DFT results

H2 adsorbed on the Al-terminated Al3Ti(110) surface pre-covered by 11.4 Cl nm⁻² (in-plane cell area 1.4 nm²) was studied in optB88-vdW//rev-vdW-DF2 (remark: the layer has a lower arrangement that the search missed; may include a further rebuilding of the surface; a rough estimate, and no saddle), where its energy barrier for the molecule to penetrate the adlayer, relative to the gas phase equals 1.27 eV.

Within optB88-vdW//rev-vdW-DF2, SiH3N(CH3)2 on the Si-terminated (111) facet of TiSi2 (C54 structure) after preadsorption of 8.8 CH3 per nm² (in-plane cell area 1.36 nm²) (remark: may include a further rebuilding of the surface; a rough estimate, and no saddle) is found to have an energy barrier for the molecule to penetrate the adlayer, relative to the gas phase of 1.04 eV.